Crystal & Symmetry & Method & Remark & Result \\
\hline
Nb$_3$Mo$_3$Al$_2$ & Pmm2 & DFT (LDA) & - & cell volume per atom 15.6 Å³ per atom \\
SrPbTi$_2$O$_6$ & I4mm & DFT-HSE06 & - & calculated direct band gap 3.640 eV \\
Hf$_2$W & Cmmm & PET-MAD-S 1.6 (machine-learned potential) & - & softest optical mode frequency at q = 0 (negative if unstable) 28.43 1/cm \\
AsNbO4 & Cmmm & SevenNet-0 (machine-learned potential) & without LO-TO splitting & top zone-centre optical mode 522 1/cm \\
MgMnTi$_4$O$_8$ & F$\bar{4}$3m & DFT-PBEsol & - & total magnetic moment per atom 0.24 μB per atom \\
GaInAsSb & R3m & DFT-PBE & - & E$_f$ -0.13 eV per atom \\
VMo3N4 & P-3m1 & DFT-r2SCAN & - & cell volume per atom 9.7 Å³ per atom \\
CoNi$_2$SO$_6$ & R3 & DFT-PBE & - & cell volume per atom 9.7 Å³ per atom \\